DFT results

| Formula | Space group | Theory | Narrowing of the HSE06 gap on aligning the spins [eV] | HSE06 gap with parallel spins [eV] |
|---|---|---|---|---|
| K<sub>3</sub>FeF<sub>6</sub> | R-3, rhombohedral | hybrid DFT (HSE06) | 0.10 | 5.34 |
| FeAlTa<sub>2</sub>O<sub>8</sub> | P2/m, monoclinic | hybrid DFT (HSE06) | 0.03 | 3.16 |
| chromic fluoride | R-3c, rhombohedral | hybrid DFT (HSE06) | 0.70 | 4.61 |
| Cr<sub>5</sub>SBr<sub>8</sub> | C2/m, monoclinic | hybrid DFT (HSE06) | 0.89 | 2.02 |
| rutile manganous fluoride | P4<sub>2</sub>/mnm, tetragonal | hybrid DFT (HSE06) | 1.16 | 3.65 |
| Cr<sub>4</sub>Sb<sub>3</sub>AsO<sub>16</sub> | Immm, orthorhombic | hybrid DFT (HSE06) | 0.77 | 2.36 |
| FeGaF6 | R-3 | hybrid DFT (HSE06) | 0.06 | 5.18 |
| Ra<sub>2</sub>MnO<sub>4</sub> | Fmm2, orthorhombic | hybrid DFT (HSE06) | 1.09 | 1.07 |
| spinel zinc thiochromite | Fd-3m, cubic | hybrid DFT (HSE06) | 0.71 | 1.68 |
| RbCrO<sub>2</sub> | R-3m, rhombohedral | hybrid DFT (HSE06) | 0.50 | 3.71 |
| Cs<sub>2</sub>FeSnF<sub>6</sub> | Immm, orthorhombic | hybrid DFT (HSE06) | 0.00 | 3.75 |
| Li<sub>2</sub>VBr<sub>4</sub> | Cmmm, orthorhombic | hybrid DFT (HSE06) | 0.31 | 3.90 |
| CsLi2FeF6 | Immm | hybrid DFT (HSE06) | 0.26 | 5.25 |
| NiSnF<sub>6</sub> | R-3, rhombohedral | hybrid DFT (HSE06) | 0.11 | 5.30 |
| CsCr<sub>5</sub>S<sub>8</sub> | C2/m, monoclinic | hybrid DFT (HSE06) | 0.34 | 1.73 |
| MgZn2MnTe4 | I-42m | hybrid DFT (HSE06) | 0.31 | 2.12 |
| RbCrF<sub>4</sub> | P4/mmm, tetragonal | hybrid DFT (HSE06) | 0.97 | 4.02 |
| potassium trifluoroferrate(II) | Cmmm, orthorhombic | hybrid DFT (HSE06) | 0.55 | 3.30 |
| RbVO<sub>2</sub> | I-42d, tetragonal | hybrid DFT (HSE06) | 0.52 | 1.80 |
| Li2MnCl4 | Fd-3m | hybrid DFT (HSE06) | 0.18 | 5.70 |
| TlFe(SO<sub>4</sub>)<sub>2</sub> | R-3, rhombohedral | hybrid DFT (HSE06) | 0.08 | 3.12 |
| Cs<sub>2</sub>MgMnF<sub>6</sub> | R-3m, rhombohedral | hybrid DFT (HSE06) | 0.21 | 6.00 |
| CsCr<sub>3</sub>TeO<sub>8</sub> | C2/m, monoclinic | hybrid DFT (HSE06) | 0.83 | 2.11 |
| TlCrF<sub>4</sub> | C2/c, monoclinic | hybrid DFT (HSE06) | 0.61 | 3.90 |
| K2MnF6 | Fm-3m | hybrid DFT (HSE06) | 0.09 | 5.68 |
| K2NiF4-type K<sub>2</sub>FeF<sub>4</sub> | - | hybrid DFT (HSE06) | 0.38 | 3.20 |